First-principles data

| formula | space group | system | theory | remark | result |
|---|---|---|---|---|---|
| rutile SnO2 | P42/mnm | Mo on Sn's site, charge +2, no free-carrier scattering, averaged over directions | PBEsol (partly with r²SCAN force constants) + T-matrix and Boltzmann transport | the same calculation in r2SCAN missed its lab check on dopants that give free carriers; the defect's scattering is probably a little low; the change in the bonds probably reaches beyond the atoms calculated | lattice thermal conductivity at 300 K (1e17 defects/cm³) 38.3 W/(m K); lattice thermal conductivity at 300 K (1e18 defects/cm³) 38.2 W/(m K); lattice thermal conductivity at 300 K (1e19 defects/cm³) 36.5 W/(m K); lattice thermal conductivity at 300 K (1e20 defects/cm³) 27.4 W/(m K); lattice thermal conductivity at 300 K (1e21 defects/cm³) 12.6 W/(m K) |
| the reaction SiC* → C* + Si* on Si-terminated TaSi2(10-12) | - | - | rev-vdW-DF2 | this method missed its lab check; the saddle has no imaginary mode on a rigid slab; the surface itself rearranges | activation barrier from the adsorbed reactant 1.23 eV |
| lone lithium atom on a free-standing one-layer 1H-WS2 membrane with one missing S atom in the top face | - | - | HSE06+rVV10 on r²SCAN+rVV10 geometries | the same calculation in r2SCAN+rVV10 missed its lab check; the path crosses beside the opening | energy relative to the free atom (at the transition state for passing through) 2.83 eV; energy relative to an adatom on the pristine sheet (at the transition state for passing through) 4.25 eV |
| β-Si3N4 | - | vacant N site neighboring a H interstitial, charge -1, spin 1/2, on the N site with 3 Si at a mean 1.74 Å, about C1 symmetry, nucleus: Si with 1 H at 1.58 Å and 3 N at 1.74 to 1.77 Å, with the most spin | HSE | this charge is never the stable one | net spin on the atom (in its Voronoi cell) 0.294 electrons; net s spin on the atom (in its PAW sphere) 0.057 electrons; net p spin on the atom (in its PAW sphere) 0.089 electrons; net d spin on the atom (in its PAW sphere) 0.015 electrons |
| Si32P4O74 model of phosphosilicate glass with one phosphorus atom per eight silicon atoms | - | reaction Si-O + HBr → Si-Br + H-O of one molecule with one Si-O bond, single typical site: bond length 1.61 Å, Si under attack with 4 O neighbors, departing O with 2 Si neighbors and a bond angle of 162° | r²SCAN+rVV10 | not checked against measurements; the glass is a bond-switching model | energy of the molecule beside the bond before it reacts (relative to the free gas and the empty glass) -0.37 eV |
| the aqueous conversion of [Ru(SO4)2(H2O)4]⁻ (octahedral, doublet, ligand bound by 2 sulfuryl O) to [Ru(SO4)2(H2O)3]⁻ (octahedral, doublet, ligand bound by 3 sulfuryl O) | - | balanced by liquid water; ligand, in any protonation state: sulfate | PBE0-D3(BJ)/SMD//B3LYP-D4 with no outer waters | not checked against measurements | standard Gibbs energy change at 25 °C 19.0 kJ/mol |
| ZrN | Fm-3m, cubic | randomly distributed Zr vacancies, mean over directions with stationary atoms, defect-to-lattice-site ratio 2.9:100, or 6% of the zirconium positions | LDA + Kubo-Greenwood on PBEsol geometries | not checked against measurements | residual resistivity 17.7 μΩ cm; residual resistivity per defect concentration 6.1 μΩ cm per % of sites |
| o-HfO2 | Pca21, orthorhombic | vacant Hf site, total magnetic moment 1 μB for q = -3 and 0 μB for q = -4, metastable configuration at q = -4 | HISS | one charge is never the lowest (negative U); such values missed their lab check | relaxation energy (charge -3, from the geometry of charge -4) 1.69 eV; Huang Rhys factor (charge -3, from the geometry of charge -4) 51; effective phonon energy (charge -3, along the -3/-4 configuration coordinate) 30 meV; relaxation energy (charge -4, from the geometry of charge -3) 1.78 eV; Huang Rhys factor (charge -4, from the geometry of charge -3) 51; effective phonon energy (charge -4, along the -3/-4 configuration coordinate) 31 meV |